At the DFT-r2SCAN level, tetragonal TlLi2AsS4 (I-42m, tetragonal) (+1.5% biaxial strain in (100), no Poisson relaxation) shows an electron band mass of 0.93 m₀.
In experiments on Bi2GeO5 (orthorhombic, Cmc21), the optical gap is 3.35 eV (powder, nanostructure, from absorption edge near 370 nm, nanosheet microflowers, UV-vis diffuse reflectance). At the DFT-r2SCAN level, Bi2GeO5 (Cmc21) (-3.6% uniaxial strain along [010], other dimensions held) shows a computed direct band gap of 3.220 eV.
According to DFT-PBEsol, Be2Cd3SSe4 (I-4m2) has a density ρ of 5.179 g/cc, an average nearest-neighbour interatomic distance of 2.421 Å, a unit-cell parameter a of 3.917 Å, a c lattice constant of 29.39 Å and an average distance from the Cd site to its 4 nearest neighbors of 2.601 Å.
At the rev-vdW-DF2 level, monoclinic GeFBr (C2/m, monoclinic) shows a reciprocal of the direction-averaged inverse hole effective mass of 0.881 m₀.
At the DFT-HSE06 level, orthorhombic NiVNb2 (Ama2, orthorhombic) (+0.8% uniaxial deformation along [010]) shows an average DOS within approximately ±0.2 eV of the Fermi level of 0.700 states/eV per atom, a strain energy per atom of 0.566 meV atom⁻¹ and a uniaxial stress (tension positive) of 1.538 GPa.
According to DFT-PBEsol, zircon-type YbAsO4 (-1.5% uniaxial deformation along [001]) has an electron band mass of 0.42 m₀.
According to PET-OMat-S (machine-learned potential), monoclinic PbRb2Cl4 (C2/m, monoclinic) (remark: doubtful: it relaxed to a cell whose proportions differ from the given one's by over 8%) has a bulk modulus K of 13 GPa.
According to SCAN+rVV10, wolframite-type TaGaO4 (P2/c, monoclinic) has a cell volume per atom of 10.5 Å³ per atom.
At the MACE-MPA-0 (machine-learned potential) level, trigonal BiNa2RbCs3As (P3m1, trigonal) shows a bulk modulus K of 10 GPa.
According to r²SCAN-L, tetragonal In5RhHf (P4/mmm, tetragonal) (P = 2 GPa) has a computed band gap Eg of 0.00 eV.
According to PET-OMat-S (machine-learned potential), B6As5Sb (Pm) (-3% biaxial strain in the (100) plane) has a cell volume per atom of 14.0 Å³ per atom.
At the HSE06+D3(BJ) level, monoclinic BiSeCl (P2_1/m, monoclinic) shows a computed band gap Eg of 1.69 eV.
According to PET-MAD-S 1.6 (machine-learned potential), orthorhombic InSb (Cmcm, orthorhombic) (+1% biaxial strain in (010), no Poisson relaxation) has a strain energy per atom of 1.447 meV atom⁻¹ and an average in-plane stress (σxx + σyy)/2 (tensile > 0) of 0.702 GPa.
At the DFT-HSE06 level, BaMn2F6 (P-31m) (spins up-up-down) shows a magnetic moment of 0.37 μB/atom.
According to GFN1-xTB (tight binding), GeSi6C3 (R3m) has an average DOS within approximately ±0.2 eV of the Fermi level of 0.206 states/eV per atom.
At the PBEsol+DMFT level, Ba3Ni2O5 (Cmmm) shows a largest paramagnetic-state d-shell local moment at long times of 1.791 μ_B and an instantaneous d-shell moment (maximum over sites) of 1.855 μ_B.
At the optPBE-vdW level, hexagonal Al6FeGe2 (P-62m, hexagonal) shows a cell volume per atom of 16.4 Å³ per atom.
At the DFT-r2SCAN level, tetragonal PdVTa (P4mm, tetragonal) (P = 1.5 GPa) shows an average DOS within approximately ±0.2 eV of the Fermi level of 0.866 states/eV per atom.
At the MS-B86bl level, cubic Ru7Ta (Fm-3m, cubic) shows a formation energy of -0.03 eV per atom.
At the MACE-MPA-0 (machine-learned potential) level, cubic In7Pt (Fm-3m, cubic) shows a cell volume per atom of 24.4 Å³ per atom.
At the HSE06+D3 level, ZrSnS2Se2 (P-3m1) (on the lattice of TiSnS2Se2) shows an average nearest-neighbour interatomic distance of 2.576 Å and an average distance from the Zr site to its 6 nearest neighbors of 2.595 Å.
According to DFT-PBEsol, NbTaAl (P63/mmc) has a cell volume per atom of 16.8 Å³ per atom.
At the DFT-r2SCAN level, monoclinic Bi2Sc6SbS3 (C2/m, monoclinic) shows an average distance from the S site to its 6 nearest neighbors of 2.657 Å.
According to DFT-PBEsol, Nb2GaC MAX phase (P63/mmc) (+1% uniaxial strain along [0001]) has an average DOS within approximately ±0.2 eV of the Fermi level of 0.424 states/eV per atom, a strain energy per atom of 0.931 meV atom⁻¹ and a uniaxial stress (tension positive) of 2.034 GPa.